Simulation summary

When C substituting for Si (C_{Si}) in beta-Si3N4 in P6_3/m (neutral defects, 1 × 10²⁰ cm⁻³, directionally averaged) is calculated with PBEsol (partly with r2SCAN force constants) + T-matrix and Boltzmann transport (remark: the same calculation in r2SCAN missed its lab check; this method makes the pure crystal's conductivity far too high; a defect's relative effect may be much too large), the loss of lattice thermal conductivity (LTC) at 300 K is 22 %.
We ran PBEsol (partly with r2SCAN force constants) + T-matrix and Boltzmann transport on a Ni interstitial defect (Ni_{i}) in c-BN (neutral, defect concentration 1 × 10²⁰ cm⁻³) (remark: the same calculation in r2SCAN missed its lab check; rough, as a distortion around the defect is nearly unstable) and found that its loss of lattice thermal conductivity (LTC) at 300 K is 77 % and its defect-induced thermal resistivity at 300 K is 3.8 m K/kW.
When a Li interstitial defect (Li_{i}) in α-Ga2O3 (direction-averaged, q = +1, n_def = 1e20 cm⁻³, carrier-phonon scattering not included) is calculated with r2SCAN + T-matrix and Boltzmann transport (remark: this method missed its lab check on dopants that give free carriers; the defect's scattering is probably a little low), the loss of lattice thermal conductivity (LTC) at 300 K is 6.1 % and the defect-induced thermal resistivity at 300 K is 4.0 m K/kW.
When C on Ge's site in diamond-cubic Ge in Fd-3m (neutral, 1e20 defects/cm³) is calculated with HSE06 (partly with r2SCAN force constants) + T-matrix and Boltzmann transport (remark: the same calculation in r2SCAN missed its lab check), the loss of lattice thermal conductivity (LTC) at 300 K is 23 % and the defect-induced thermal resistivity at 300 K is 4.4 m K/kW.
We ran HSE06 (partly with r2SCAN force constants) + T-matrix and Boltzmann transport on Pt substituting for Mg (Pt_{Mg}) in MgO (charge state 0, 2 unpaired spins, defect concentration 1e20 cm⁻³) (remark: the same calculation in r2SCAN missed its lab check; leaves out scattering by the defect's spin or reorientation) and found that its loss of lattice thermal conductivity (LTC) at 300 K is 31 % and its defect-induced thermal resistivity at 300 K is 8.0 m K/kW.
We ran r2SCAN + T-matrix and Boltzmann transport on Br substituting for Ge (Br_{Ge}) in zinc-blende GeSi (ordered approximant, net defect charge +1 e, 1×10²⁶ defects/m³, e-ph scattering omitted) (remark: this method missed its lab check on dopants that give free carriers; rough, as its electronic state depends on the k-points; the real, disordered material conducts heat much less well; rough, as an atom is too loosely held to be harmonic) and found that its loss of lattice thermal conductivity (LTC) at 300 K is 74 % and its defect-induced thermal resistivity at 300 K is 22 m K/kW.
We ran r2SCAN + T-matrix and Boltzmann transport on a substitutional Al atom (Al_{C}) in C in Fd-3m (q = -1, n_def = 1 × 10²⁰ cm⁻³, no scattering by free carriers) (remark: this method missed its lab check on dopants that give free carriers) and found that its loss of lattice thermal conductivity (LTC) at 300 K is 67 % and its defect-induced thermal resistivity at 300 K is 0.86 m K/kW.
When a Fe interstitial defect (Fe_{i}) in 4H-SiC in P6_3mc (direction-averaged, 4H stacking, 1 × 10²⁰ uncharged defects per cm³, 2 unpaired e⁻ per defect) is calculated with PBEsol (partly with r2SCAN force constants) + T-matrix and Boltzmann transport (remark: the same calculation in r2SCAN missed its lab check; leaves out scattering by the defect's spin or reorientation; from a small supercell, whose images affect the defect strongly; rough, as its distortion may be an artifact of one k-point), the loss of lattice thermal conductivity (LTC) at 300 K is 64 % and the defect-induced thermal resistivity at 300 K is 4.3 m K/kW.
When Ru on Al's site in wurtzite AlN in P63mc (charge +1, no free-carrier scattering, 1e20 defects/cm³, averaged over directions) is calculated with r2SCAN + T-matrix and Boltzmann transport (remark: this method missed its lab check on dopants that give free carriers; the defect's scattering is probably a little low), the loss of lattice thermal conductivity (LTC) at 300 K is 62 % and the defect-induced thermal resistivity at 300 K is 4.8 m K/kW.
When C substituting for Al (C_{Al}) in zinc-blende AlP (q = +1, n_def = 1 × 10²⁰ cm⁻³, no scattering by free carriers) is calculated with r2SCAN + T-matrix and Boltzmann transport (remark: this method missed its lab check on dopants that give free carriers; the defect's scattering is probably a little low), the loss of lattice thermal conductivity (LTC) at 300 K is 39 % and the defect-induced thermal resistivity at 300 K is 6.1 m K/kW.
We ran PBEsol (partly with r2SCAN force constants) + T-matrix and Boltzmann transport on Si substituting for As (Si_{As}) in InAs (q = -1, n_def = 1 × 10²⁰ cm⁻³, no scattering by free carriers) (remark: the same calculation in r2SCAN missed its lab check on dopants that give free carriers; the defect's scattering is probably a little low; the host's gap nearly or wholly closes in this functional) and found that its loss of lattice thermal conductivity (LTC) at 300 K is 15 % and its defect-induced thermal resistivity at 300 K is 8.4 m K/kW.
We ran r2SCAN + T-matrix and Boltzmann transport on a substitutional F atom (F_{Si}) in Si (neutral charge state, 1 unpaired electron, off-site F, resembling a vacancy–interstitial pair, defect concentration 1 × 10²⁰ cm⁻³) (remark: this method missed its lab check; leaves out scattering by the defect's spin or reorientation; rough, as its spin state depends on the k-points; rough, as an atom is too loosely held to be harmonic) and found that its loss of lattice thermal conductivity (LTC) at 300 K is 71 % and its defect-induced thermal resistivity at 300 K is 15 m K/kW.